r²SCAN+rVV10 gives CrVO4-type InPO4 an energy of formation of -2.30 eV/atom.

HSE predicts that Cd1 In1 Sb1 Te1 [Pmn21] has a calculated least direct gap of 0.86 eV and a calculated band gap with spin-orbit coupling of 0.64 eV.

r²SCAN+U+rVV10 gives the (110) surface of Ca1 Mo1 O3 [Pnma] an ionization energy of 5.01 eV.

HSE predicts that As2 Bi4 S3 [P-3m1] has a calculated least direct gap of 0.99 eV and a calculated band gap with spin-orbit coupling of 0.07 eV.